Calculations on CaAl2TiO6 (R3, rhombohedral) with MACE-MPA-0 (machine-learned potential) yield an isotropic shear modulus μ (Hill approximation) of 86.09 GPa, a Young's modulus (Voigt–Reuss–Hill average) of 221.5 GPa, a stiffness matrix element C11 of 339.2 GPa, a stiffness matrix element C12 of 151.9 GPa, a stiffness matrix element C13 of 81.47 GPa and a stiffness matrix element C33 of 274.7 GPa.

Calculations on Sr4PBiO (I4mm, tetragonal) with PBEsol (remark: doubtful) yield an average high-frequency dielectric constant of 8.648, an average lattice thermal conductivity at room temperature of 1.217 W/mK, a κph(300 K) perpendicular to the c axis of 1.355 W/mK, a c-axis component of the lattice thermal conductivity tensor at room temperature of 0.940 W/mK, an average lattice thermal conductivity of the isotopically pure crystal at room temperature of 1.219 W/mK and a direction-averaged n(0) of 2.941.